First-principles data

With r2SCAN, we obtain for tetragonal PtAgCu2 (space group P4/mmm) an electronic DOS in a window of about ±0.2 eV centered on the Fermi energy of 0.325 states/eV per atom and a mean carrier speed at the Fermi energy of 8.429 10⁵ m/s.